{"formula": "atomic sulfur on Pd(100)", "case": "1.6 sulfur atoms per square nanometre, energetically most favourable site", "xc": "rev-vdW-DF2", "vibrational frequency of S in the fixed host (lowest of three modes) [cm⁻¹]": 249, "vibrational frequency of S in the fixed host (middle of three modes) [cm⁻¹]": 253, "vibrational frequency of S in the fixed host (highest of three modes) [cm⁻¹]": 256}
{"formula": "Al(CH3CH(CH2)CH3)3 adsorbed on Al/Sc-terminated Al3Sc(111) precovered with 2.5 (Cp) per nm²", "case": "2.03 nm² cell", "xc": "r2SCAN+rVV10//rev-vdW-DF2", "remark": "the same calculation in rev-vdW-DF2 missed its lab check on clean surfaces", "adsorption energy (negative if bound) [eV]": -1.11}
{"formula": "B solute atom at the [001] symmetric tilt Σ5 (210) grain boundary in face-centred cubic Au", "case": "one impurity atom per 0.76 nm²", "xc": "PBEsol", "remark": "the same calculation in r2SCAN missed its lab check", "segregation energy from an interstitial site in bulk Au (negative if bound) (most stable site) [eV]": -0.82}
{"formula": "bare Al(111) substrate", "case": "ordered monolayer of the phosphonic acid C6H6F9O3P (R-PO(OH)2 → RPO3H* + ½ H2, R = 1H,1H,2H,2H-perfluorohexyl), packing density 3.63 molecules/nm², 1 per supercell", "xc": "optB88-vdW on rev-vdW-DF2 geometries", "remark": "not checked against measurements; a thicker slab binds a little more weakly", "reaction energy per molecule (from the uncoated surface and the gas, negative if favourable) [eV]": -3.39}
{"formula": "(110) slab in vacuum with 9 cation layers cleaved from bulk rock-salt GaN (space group Fm-3m)", "case": "bare surfaces", "xc": "LDA on r2SCAN+rVV10 geometries", "remark": "not checked against measurements", "energy of the crystal that it was cut from relative to the bulk wurtzite (P63mc) phase [meV per cation]": 872.5}
{"formula": "aqueous etching of the Si–O linkage of the cluster Si(OH)₃-OB(OH)₂, modelling borosilicate glass, by HF in combination with H₃PO₄", "case": "extra explicit H2O: 3, etchant: 1 mol/L, preassociated, mechanism: associative", "xc": "ωB97M-V/C-PCM//B3LYP-D4", "remark": "this method missed its lab check", "Gibbs energy of the product complex relative to the separated reactants (25 °C) [kJ/mol]": -2.2}
{"formula": "amorphous In-Ga-Zn oxide (In:Ga:Zn = 1:4:1)", "case": "O atom (bonded to 1 In and 2 Ga; 3.38 Å from the defect) at an O vacancy (charge +2; the missing O was bonded to 3 Ga; nearest metals Ga at 1.7 Å, Ga at 2.3 Å, Ga at 2.3 Å, Ga at 3.4 Å and Ga at 3.6 Å)", "xc": "r²SCAN", "remark": "not checked against measurements; a learned potential made the glass; without the cell's charged background, about 0.2 eV higher per unit of positive charge; with the core hole its sign may differ", "initial-state O 1s binding-energy shift (relative to its element's mean in the defect-free film) [eV]": 0.27, "initial-state O 1s binding-energy shift (relative to the same atom without the defect) [eV]": 0.21}
{"formula": "clean amorphous HfO₂ surface", "case": "etch step SOCl2(g) → Cl (on 1 Hf) + SOCl (on 1 Hf and 1 O), with the surface's O-Hf formed, and Hf-O parted (SOCl2 breaking its S-Cl bond), cell area 1.19 nm²", "xc": "ωB97M-V//r2SCAN+rVV10", "remark": "not checked against measurements; one patch of a glass that a learned potential made", "activation barrier (from the adsorbed state) [eV]": 0.45, "transition-state energy (relative to the separated reactants) [eV]": -0.99, "reverse barrier [eV]": 2.16}